{"compound": "monoclinic KLaBiFeO6", "space_group": "P21, #4", "method": "r2SCAN+U", "density [g/cm³]": 6.71, "energy above competing phases [meV/atom]": 25}
{"compound": "Ca4Mn4ScO11", "space_group": "P1", "method": "r2SCAN+U", "density [g/cm³]": 4.28, "energy above competing phases [meV/atom]": 77}
{"compound": "orthorhombic MoGeSi", "space_group": "Pnma, #62", "method": "r2SCAN meta-GGA", "density [g/cm³]": 7.32, "energy above competing phases [meV/atom]": -7, "cohesive energy [eV/atom]": 5.04, "states at Fermi level [per eV per atom]": 0.10}
{"compound": "Mn2OsO3(OH)3", "space_group": "P63cm", "method": "r2SCAN+rVV10", "density [g/cm³]": 5.58, "energy above competing phases [meV/atom]": 118, "cohesive energy [eV/atom]": 4.69, "states at Fermi level [per eV per atom]": 0.05}
{"compound": "orthorhombic CuMnO3", "space_group": "Cmc21, #36", "method": "r2SCAN meta-GGA", "density [g/cm³]": 5.86, "energy above competing phases [meV/atom]": 140, "cohesive energy [eV/atom]": 4.50}
{"compound": "monoclinic CoF3", "space_group": "C2/c, #15", "experiment": "CoF3 (R-3c): cohesive energy = 3.77 eV per atom (heats of formation); CoF3 (hexagonal, R-3c): density = 3.88 g/cm³", "method": "r2SCAN meta-GGA", "density [g/cm³]": 4.00, "energy above competing phases [meV/atom]": -120, "cohesive energy [eV/atom]": 4.00}
{"compound": "hexagonal RbTlS", "space_group": "P63/mmc, #194", "method": "r2SCAN+rVV10", "density [g/cm³]": 6.09, "energy above competing phases [meV/atom]": 124, "cohesive energy [eV/atom]": 2.85}
{"compound": "Th(SeO3)2", "space_group": "Pnnm", "method": "r2SCAN meta-GGA", "density [g/cm³]": 4.28, "energy above competing phases [meV/atom]": 57, "cohesive energy [eV/atom]": 5.03}
{"compound": "trigonal LiMgAlF6", "space_group": "P-31c, #163", "method": "r2SCAN meta-GGA", "density [g/cm³]": 3.25, "cohesive energy [eV/atom]": 5.07}
{"compound": "K3BP2", "space_group": "C2/c", "experiment": "K3BP2 (monoclinic): density = 1.802 g/cm³ (single crystal, X-ray density)", "method": "r2SCAN meta-GGA", "density [g/cm³]": 1.73, "energy above competing phases [meV/atom]": 20, "cohesive energy [eV/atom]": 3.12}
{"compound": "trigonal Na3MnThCl9", "space_group": "P321, #150", "method": "r2SCAN+U+rVV10", "density [g/cm³]": 3.02, "energy above competing phases [meV/atom]": 29}
{"compound": "vacancy-ordered double perovskite Cs2SnI6", "method": "r2SCAN+rVV10", "density [g/cm³]": 4.86, "cohesive energy [eV/atom]": 2.61}
{"compound": "Fe6NiSn", "space_group": "R-3m", "method": "r2SCAN meta-GGA", "density [g/cm³]": 8.32, "energy above competing phases [meV/atom]": 107, "cohesive energy [eV/atom]": 4.44, "states at Fermi level [per eV per atom]": 0.63}
{"compound": "Ti2RhH2", "space_group": "I4/mmm", "method": "r2SCAN+D3", "density [g/cm³]": 6.69, "states at Fermi level [per eV per atom]": 0.59}
{"compound": "monoclinic NdO(OH)", "space_group": "P21, #4", "experiment": "NdO(OH) (monoclinic, P21/m): density = 5840 kg/m³, or 5.84 g/cm³", "method": "r2SCAN meta-GGA", "density [g/cm³]": 5.87, "energy above competing phases [meV/atom]": -27}
{"compound": "rhombohedral Zr2Re3Fe", "space_group": "R-3m, #166", "method": "r2SCAN meta-GGA", "density [g/cm³]": 13.10, "energy above competing phases [meV/atom]": -8, "cohesive energy [eV/atom]": 6.81, "states at Fermi level [per eV per atom]": 0.56}
{"compound": "tetragonal Li2SrSnTe4", "space_group": "I-42m, #121", "method": "r2SCAN+rVV10", "density [g/cm³]": 4.79, "energy above competing phases [meV/atom]": 21, "cohesive energy [eV/atom]": 3.34}
{"compound": "cubic Ge", "space_group": "F-43m, #216", "experiment": "Ge (Fd-3m): cohesive energy = 4.07 eV per atom (sublimation energy); Ge (diamond cubic, Fd-3m): density = 5.35 g/cm³ (given as specific gravity)", "method": "r2SCAN meta-GGA", "density [g/cm³]": 5.09, "cohesive energy [eV/atom]": 3.71, "states at Fermi level [per eV per atom]": 0.165}
{"compound": "Co3NiB2", "space_group": "Fmm2", "method": "r2SCAN meta-GGA", "density [g/cm³]": 8.24, "energy above competing phases [meV/atom]": 26, "cohesive energy [eV/atom]": 5.39, "states at Fermi level [per eV per atom]": 0.44}
{"compound": "rocksalt CsH", "space_group": "Fm-3m, #225", "experiment": "density = 3.4 g/cm³ (298 K), cohesive energy = 82 kcal/mol (atomization energy per formula unit)", "method": "DFT (PBE)", "density [g/cm³]": 3.34, "cohesive energy [eV/atom]": 1.65}
{"compound": "rhombohedral PbFe2O4", "space_group": "R-3, #148", "method": "r2SCAN+U", "density [g/cm³]": 5.11, "energy above competing phases [meV/atom]": 107}
{"compound": "triclinic Lu2NbO5(OH)", "space_group": "P-1, #2", "system": "spin polarization neglected", "method": "r2SCAN meta-GGA", "density [g/cm³]": 8.03}
{"compound": "cubic CeNH", "space_group": "F-43m, #216", "method": "r2SCAN meta-GGA", "density [g/cm³]": 6.46, "cohesive energy [eV/atom]": 4.90}
{"compound": "tetragonal AgBa2IO6", "space_group": "I4/m, #87", "method": "r2SCAN+rVV10", "density [g/cm³]": 6.71, "energy above competing phases [meV/atom]": -24, "cohesive energy [eV/atom]": 4.35}